H-terminated Si(100)-(2×1) (one H per dimer atom), band of the skeletal bend at N bonded to two C and Hf (mixed with the skeletal bend at Hf bonded to five C, two N and Si; motion of the slab's own bonds; 2 modes per cell) at the reacting site after the step Si-H* + HfCp(NMe2)3 → Si-Hf(C5H5)(NMe2)2* + HNMe2, 1.2 nm² supercell by PBEsol (remark: not checked against measurements; the product may have lower forms; less sure, as it couples to atoms that were held) -> IIR per cell (E ⊥ surface) 0.7 km/mol